First-principles data

Q: What does PBEsol give for a neutral Ag vacancy (site 2 of 3) in Ca2Ag4Zn3Al in P-4m2 (30-atom cell) (remark: doubtful: it relaxed to a cell whose proportions differ from the given one's by over 8%)?
A: The density of states within about 0.4 eV of the Fermi energy is 0.424 states/eV per atom.

Task: estimate the PBEsol result for Br3 Ca3 P1 in Pm-3m, No. 221.
Answer: harmonic mean of the directional hole effective masses 0.377 m_0, Hill shear modulus 25.77 GPa, isotropic Young's modulus in the Voigt–Reuss–Hill (VRH) scheme 63.67 GPa, elastic modulus C11 95.32 GPa, elastic modulus C12 12.45 GPa and elastic modulus C44 18.57 GPa

Task: estimate the PBEsol result for TiTa5Ge3 in R3.
Answer: E_f 0.01 eV atom⁻¹

Q: What does r²SCAN give for Y2ZnAl in Fm-3m?
A: The cell parameter a is 7.183 Å, the density is 4.841 g/cm^3, the mean nearest-neighbour (NN) spacing is 3.110 Å and the shortest interatomic distance is 3.110 Å.